Computed values

We ran r²SCAN+rVV10 on C9H11Cu2N15 (P-1) and found that its gap slope with pressure is -2.3 meV/GPa, its theoretical gap slope with log volume is 0.04 eV, its theoretical least direct gap slope with log volume is 0.02 eV, its log moment slope with log volume is -0.05 and its hydrostatic bulk modulus is 15.4 GPa.
When CaCuSi4O10 (P4/ncc) is calculated with DFT-r2SCAN, the gap slope with pressure is 8.4 meV/GPa, the theoretical gap slope with log volume is -0.88 eV, the theoretical least direct gap slope with log volume is -2.87 eV, the log moment slope with log volume is 0.03 and the hydrostatic bulk modulus is 105 GPa.
We ran DFT-r2SCAN on NaZn(BH4)3 (P21/c) and found that its gap slope with pressure is -76.0 meV/GPa, its theoretical gap slope with log volume is 0.78 eV, its theoretical least direct gap slope with log volume is 0.52 eV and its hydrostatic bulk modulus is 10.3 GPa.
When monoclinic KCeSiS₄ (P2₁) is calculated with r²SCAN+rVV10, the gap slope with pressure is -1.7 meV/GPa, the theoretical gap slope with log volume is 0.04 eV, the theoretical least direct gap slope with log volume is 0.02 eV, the log moment slope with log volume is 0.06 and the hydrostatic bulk modulus is 25.3 GPa.
When cubic CaLa₂O₄ (Fd3̄m) is calculated with DFT-r2SCAN, the gap slope with pressure is -3.3 meV/GPa, the theoretical gap slope with log volume is 0.32 eV, the theoretical least direct gap slope with log volume is 0.25 eV and the hydrostatic bulk modulus is 96.0 GPa.
We ran DFT-r2SCAN on tetragonal AgCu₂PSe₄ (I4̄2m) and found that its gap slope with pressure is 49.7 meV/GPa, its theoretical gap slope with log volume is -3.26 eV, its theoretical least direct gap slope with log volume is -3.26 eV and its hydrostatic bulk modulus is 65.5 GPa.
When rhombohedral Sr₄NiO₆ (R3̄c) is calculated with r²SCAN+U, the gap slope with pressure is 2.8 meV/GPa, the theoretical gap slope with log volume is -0.29 eV, the theoretical least direct gap slope with log volume is -0.29 eV and the hydrostatic bulk modulus is 102 GPa.
We ran r²SCAN+rVV10 on monoclinic C₃H₅N₅ (P2₁/c) and found that its gap slope with pressure is -141 meV/GPa, its theoretical gap slope with log volume is 2.04 eV, its theoretical least direct gap slope with log volume is 2.05 eV and its hydrostatic bulk modulus is 14.4 GPa.